Crystal, Method, Remark, Segregation energy relative to the same defect in bulk RuAl (negative = favourable) [eV]
diffusion of the pair of substitutional Cu and a vacancy on Ru sites along the Σ9 (221)[1-10] symmetric tilt grain boundary in CsCl-type RuAl, DFT (PBEsol), not checked against measurements, -0.85